Simulation summary

1. polar Pca2₁ Hf0.5Zr0.5O2 with cation-site Sc and anion-site Cl fractions of 6.25% and 3.12% respectively, stress-free, one quasi-random Hf15Zr15Sc2O62Cl2 cell, single domain, axis 1 the long one and 3 along the polarization as counted from fluorite: r²SCAN+rVV10 (remark: not checked against measurements) elastic stiffness coefficient c44 (Voigt notation) 86 GPa, elastic stiffness coefficient c55 (Voigt notation) 88 GPa, elastic stiffness coefficient c66 (Voigt notation) 124 GPa
2. clean c-TaN(100) with a distorted structure, C atom (bonded to 3 H and C; one of 4 alike) of intact adsorbed Zr(NEtMe)4, coverage 0.65 per nm²: PBEsol ΔSCF on r²SCAN+rVV10 geometries (remark: its lab check passed, but had no case like this; the thin slab distorts; the surface is metastable, as it has a lower form; the slab is probably too thin, so it may be 0.4 eV off; the hole is probably overscreened in this small cell; a charge-transfer final state, so the main line may lie higher) binding energy of the C 1s photoemission line (zero at the Fermi level, calibrated using one measured line) 286.32 eV
3. dissociation of adsorbed CH4 into CH3* and H* on the Al/Sc-terminated (111) surface of Al3Sc at a CH3 precoverage of 8.6 nm⁻², 1.16 nm² cell: r²SCAN+rVV10//rev-vdW-DF2 (remark: the same calculation in rev-vdW-DF2 missed its lab check on clean surfaces' barriers) E_a from the adsorbed reactant 2.07 eV, reverse reaction barrier with respect to separately adsorbed products 1.23 eV, apparent activation energy relative to the gas-phase reactant 1.89 eV, ΔE_a,app (covered − clean), with gas-phase reference states 0.64 eV
4. ZrSiO4 in I4_1/amd, nitrogen-for-oxygen substitution, charge +3, spin 1, about C1 symmetry, nucleus: Zr with 8 O at 2.02 to 2.71 Å, 3.68 Å from the atom with the most spin: PBEsol on HSE06 geometries (remark: this charge is never the stable one; a lower, rearranged state exists; the isotropic part lacks core polarization) ⁹¹Zr anisotropic hyperfine coupling constant b (A∥ = a + 2b) -0.71 MHz
5. bare Pd(111) surface, N atom (bonded to 2 C and Hf, and to Pd of the surface; one of 2 alike) of intact adsorbed Hf(NMe2)4, coverage 0.95 per nm²: RPBE ΔSCF on r²SCAN+rVV10 geometries (remark: its lab check passed, but had no case like this) binding energy of the N 1s photoemission line (zero at the Fermi level, calibrated using one measured line) 397.77 eV
6. clean Mo(100) + 1.3 S/nm², recoil ejection of Mo from the surface, kick along the outward normal to the Mo atom, which has 9 Mo-Mo and 1 Mo-S bonds to the surface and lies 1.42 Å below the highest atom, 0.79 nm² cell at 0 K, one trajectory after a recoil of 7.485 eV: r²SCAN molecular dynamics backward pull on the Mo atom 160.99 fs into the trajectory 0.64 eV/Å, backward pull on the Mo atom 207.7 fs into the trajectory 0.38 eV/Å
7. gas-phase ion-pair formation e⁻ + Cu(Me-amd)2 → Cu(Me-amd)⁺ + Me-amd⁻ + e⁻, Me-amd: N,N'-dimethylacetamidinato: r²SCAN-D4//ωB97X-D3(BJ) (remark: not checked against measurements) 0 K thermochemical threshold energy 8.15 eV
8. elementary step Ni(CH2CHCH2)2(ads) → Ni(CH2CHCH2)(CH2CHCH)(ads) + H(ads) on CH2CHCH2-precovered (2.9 nm⁻²) δ-Ni2Si(100) with Ni termination, indexed in the b < a < c setting, 1.05 nm² cell: RPBE//rev-vdW-DF2 (remark: the layer rearranges into a higher form than its reference, and a lower one may exist; it binds differently on the clean surface) ΔE_a,app (covered − clean), with gas-phase reference states 2.93 eV